First-principles data

crystal & symmetry & system & functional & remark & result \\
\hline
GaAu$_{2}$PtSc$_{4}$ & R$\bar{3}$m, rhombohedral & - & HSE06 & - & calculated E$_{g}$ 0.00 eV \\
C16H14IN3S2 & P1 & at 4.5 GPa & rVV10 & doubtful: the cell isn't fully relaxed & calculated E$_{g}$ 2.23 eV \\
Y$_{4}$GeBiSe$_{2}$ & Imma, orthorhombic & external pressure of 0.5 GPa & WC & - & electronic density of states near the Fermi level (within about 0.4 eV) 0.286 states/eV per atom \\
Ni$_{7}$PtB$_{4}$ & Cmm2, orthorhombic & - & HSEsol & - & electronic density of states near the Fermi level (within about 0.4 eV) 0.366 states/eV per atom \\
AlCoMn & I4mm, tetragonal & - & WC & - & electronic density of states near the Fermi level (within about 0.2 eV) 1.000 states/eV per atom; average Fermi velocity 1.995 10⁵ m/s; spin polarization ratio near the Fermi energy 40.02 %; largest on-site spin moment 1.939 Bohr magnetons \\
Mn4CuTe8 & F-43m & - & r2SCAN & - & magnetic moment per atom 1.03 μ_B/atom \\
Pt$_{2}$La$_{3}$CaSi$_{2}$ & P$\bar{1}$, triclinic & - & r2SCAN & - & E$_{form}$ -0.97 eV atom⁻¹ \\
Bi$_{2}$SrO$_{4}$ & C2/m, monoclinic & biaxially strained by -2% in the (100) plane & rev-vdW-DF2 & - & atomic volume 17.7 Å³/atom \\
SnGe$_{2}$C$_{4}$Si & Aem2, orthorhombic & - & GFN1-xTB (tight binding) & - & total energy with respect to the I$\bar{4}$-ordered phase -0.280 meV atom⁻¹ \\
FeN & I4/mmm & - & LDA+U & - & magnetic moment per atom 0.00 μ_B/atom \\
C$_{22}$H$_{12}$Se$_{4}$ & P$\bar{1}$, triclinic & cell parameters taken from C$_{22}$H$_{12}$S$_{4}$ & HSE06+D3(BJ) & doubtful: the cell isn't fully relaxed & calculated min. direct gap 2.256 eV \\
PtFeSi & P6$_{3}$/mmc, hexagonal & - & r2SCAN & - & lowest ω$_{opt}$(Γ) (< 0 if imaginary) -300.7 cm-1 \\